First-principles data

ZrCo2RuB (P4/mmm) by DFT (r2SCAN) => modulus of rigidity (G) 113 GPa, E 286 GPa, Poisson ratio (ν) 0.27, volumetric mass density 8.62 g/cm³, hydrostatic bulk modulus 205 GPa, elastic anisotropy (universal index) 0.43
cubic VWMo2 (No. 225) by DFT (r2SCAN) => modulus of rigidity (G) 116 GPa, E 303 GPa, Poisson ratio (ν) 0.31, volumetric mass density 11.7 g/cm³, hydrostatic bulk modulus 268 GPa, elastic anisotropy (universal index) 0.32
tetragonal Sc5Ru4In (No. 123) by DFT (r2SCAN) => modulus of rigidity (G) 54.9 GPa, E 143 GPa, Poisson ratio (ν) 0.31, volumetric mass density 7.05 g/cm³, hydrostatic bulk modulus 122 GPa, elastic anisotropy (universal index) 0.29
C4H9B5La2O15 (Cc) by r²SCAN+rVV10 => modulus of rigidity (G) 28.4 GPa, E 71.9 GPa, Poisson ratio (ν) 0.26, volumetric mass density 3.04 g/cm³, hydrostatic bulk modulus 48.5 GPa, elastic anisotropy (universal index) 1.2